DFT results

With PET-OMat-S (machine-learned potential), we obtain for GaAlN2 (Pmn21, #31) a Debye temperature from elastic constants of 744.2 K. Calculations on ZrTiO4 (P-4m2, #115) with r2SCAN yield a volume per atom of 10.6 Å^3/atom. Calculations on W4MnFeB4 (P4/m, #83) with SevenNet-l3i5 (machine-learned potential) yield a B0 of 314 GPa. With PBEsol, we obtain for Ti6TaVC4 (Cm, #8) (P = 6 GPa) a N(E) within ~0.4 eV of EF of 0.624 states/eV per atom. Calculations on Ga4P3As (Amm2, #38) (under uniaxial strain of +2.25% in the [100] direction, other dimensions fixed) with PBEsol yield a mean nearest-neighbour distance of 2.376 Å, a smallest first-neighbour distance of phosphorus of 2.359 Å and a longest P–X distance (X = first-shell neighbor) of 2.404 Å. Calculations on Pb2GaNbO6 (P4/mmm) (+0.5% biaxial strain in the (100) plane) with PBE yield a theoretical minimum direct band gap of 1.148 eV. Calculations on Pb2SSe (R-3m) with r2SCAN yield a mass density of 7.782 g cm⁻³, a mean nearest-neighbour distance of 3.019 Å, an a-axis length of 4.296 Å, a cell length c of 21.05 Å and a mean distance between the lead site and the 6 closest atoms of 3.038 Å. With optB88-vdW, we obtain for HfTiS4 (P-3m1, #164) a lowest optical phonon frequency at Γ (imaginary shown as negative) of -59.78 1/cm. With PET-OMat-S (machine-learned potential), we obtain for B2 WMo an E_form of -0.01 eV/atom. Experimentally, TaGe0.5Si1.5 (alloy) has a band gap of 0 eV (metallic, no gap). Calculations on Ta2GeSi3 (C2, #5) with PBEsol yield a theoretical band gap Eg of 0.00 eV. Calculations on Mo3Cr3Pb2 (R32) with PBEsol (remark: doubtful) yield a N(E) within ~0.2 eV of EF of 0.864 states/eV per atom and a maximum atom-resolved spin moment of 0.976 μ_B. Calculations on Zr2Ta5C7 (C2/m, #12) (+0.8% [001] uniaxial strain) with MACE-MPA-0 (machine-learned potential) yield a strain energy of 1.322 meV per atom and a σ (uniaxial, tension positive) of 4.524 GPa.